Calculations on HfTiO4 (I-4m2) (at 12 GPa) with revPBE yield an atomic volume of 12.4 Å^3/atom.
Calculations on TiPtTe₄ (P2/m, #10) with PBE+D3(BJ) yield an atomic volume of 25.5 Å^3/atom.
With PBE, we obtain for GeSi₂N₄ (Cc, #9) (uniaxial strain ε = +1% along [010]) an atomic volume of 10.4 Å^3/atom.
With PBE, we obtain for B2 PtAl (Pm-3m) an atomic volume of 14.7 Å^3/atom.